Computed values

1. tetragonal WO3 (P4/ncc, tetragonal), iridium incorporated on the tungsten sublattice (Ir_{W}), 1 of 8 replaced: r²SCAN+rVV10 (remark: doubtful: it includes the strain energy of another functional's geometry) ΔE_sub 7.7 eV
2. tetragonal Al4Ba (I4/mmm, tetragonal), cadmium incorporated on the aluminum sublattice (Cd_{Al}) (5-fold site), biaxial ε_∥ = -1.5% on (001), doping level 1/20: r²SCAN+D4 (remark: doubtful: it includes the strain energy of another functional's geometry) ΔE_sub 0.0 eV
3. tetragonal SnHgCu2Te4 (I-42m, tetragonal), selenium incorporated on the tellurium sublattice (Se_{Te}), 1 of 16 replaced: PBEsol ΔE_sub -0.2 eV
4. Ca2Zn4InGa3 (C222), Sn substituting for Zn (site 1 of 3), 1 in 12: HSE06 ΔE_sub -0.1 eV
5. rhombohedral ScYSe2 (R-3m, rhombohedral), sulfur incorporated on the selenium sublattice (S_{Se}), 1 of 14 replaced: AM05 (remark: doubtful: it includes the strain energy of another functional's geometry) ΔE_sub -0.6 eV
6. orthorhombic Mo2WTaSe8 (Imm2, orthorhombic), niobium incorporated on the molybdenum sublattice (Nb_{Mo}), 1 of 4 replaced: LDA (remark: doubtful: it includes the strain energy of another functional's geometry) ΔE_sub -0.6 eV
7. Ti5Al2C2N (R-3m), Hf substituting for Ti (next to 3 C), 1 in 20: PBEsol ΔE_sub 0.3 eV
8. CoPd3Si4 (Pm), Al substituting for Co, 1 in 4: OFR2 (remark: doubtful: it includes the strain energy of another functional's geometry) ΔE_sub 1.9 eV
9. tetragonal Pd5MnAs (P4/mmm, tetragonal), lead incorporated on the arsenic sublattice (Pb_{As}), 1 of 4 replaced: HSE06 ΔE_sub 1.7 eV
10. monoclinic TiSnO3 (Pm, monoclinic), bismuth incorporated on the tin sublattice (Bi_{Sn}), 1 of 6 replaced: MACE-MPA-0 (machine-learned potential) (remark: doubtful: it relaxed to a cell whose proportions differ from the given one's by over 8%) ΔE_sub 0.5 eV
11. tetragonal HgS (P42/mnm, tetragonal), gold incorporated on the mercury sublattice (Au_{Hg}), 1 of 16 replaced: optB86b-vdW (remark: doubtful: it includes the strain energy of another functional's geometry) ΔE_sub 1.1 eV
12. In3AlSb4 (R3m), Te substituting for Sb (site 4 of 4), 1 in 16: MACE-MPA-0 (machine-learned potential) ΔE_sub -0.3 eV
13. monoclinic Hg6MgTe7 (Cm, monoclinic), arsenic incorporated on the tellurium sublattice (As_{Te}) (site 7 of 7), 1 of 21 replaced: PBEsol+D3 ΔE_sub 0.8 eV
14. zinc-blende InSb (F-43m), Au substituting for In, 1 in 16: PBEsol ΔE_sub 1.0 eV
15. Zr8N3O2 (C2/m), Hf substituting for Zr (next to 2 N and 2 O), 1 in 16: SevenNet-l3i5 (machine-learned potential) ΔE_sub 0.0 eV
16. hexagonal PtLa2As2 (P63/mmc, hexagonal), phosphorus incorporated on the arsenic sublattice (P_{As}) (6-fold site), 1 of 12 replaced: r²SCAN+D3(BJ) ΔE_sub 0.1 eV
17. Sr3SiCl2 (C2/m), Se substituting for Cl, 1 in 10: LDA (remark: doubtful: it includes the strain energy of another functional's geometry) ΔE_sub 0.1 eV
18. Zr2Cu2P3 (P-1), Sb substituting for P (next to 4 Cu and 3 Zr), 1 in 12: WC (remark: doubtful: it includes the strain energy of another functional's geometry) ΔE_sub 2.0 eV
19. orthorhombic ordered Ga0.75Al0.25P (I212121, orthorhombic), germanium incorporated on the aluminum sublattice (Ge_{Al}), 1 of 4 replaced: optB88-vdW (remark: doubtful: it includes the strain energy of another functional's geometry) ΔE_sub 2.4 eV
20. β-MoSi2 (P6222), Ir substituting for Si, 1 in 18: MACE-MPA-0 (machine-learned potential) ΔE_sub 0.9 eV
21. tetragonal GaNi2Sc3 (P4/mmm, tetragonal), cobalt incorporated on the nickel sublattice (Co_{Ni}), 1 of 8 replaced: TM (remark: doubtful: it includes the strain energy of another functional's geometry) ΔE_sub 0.3 eV
22. wurtzite-derived BeSiN2, arsenic incorporated on the nitrogen sublattice (As_{N}) (site 2 of 2), 1 of 32 replaced: r²SCAN (remark: doubtful: the cell isn't fully relaxed) ΔE_sub 6.8 eV
23. NiAs-type ScTe, tungsten incorporated on the scandium sublattice (W_{Sc}), 1 of 24 replaced: PBEsol ΔE_sub 4.4 eV
24. orthorhombic TaMo2VS8 (Pmm2, orthorhombic), tungsten incorporated on the molybdenum sublattice (W_{Mo}) (site 2 of 2), 1 of 4 replaced: r²SCAN+rVV10 ΔE_sub 0.2 eV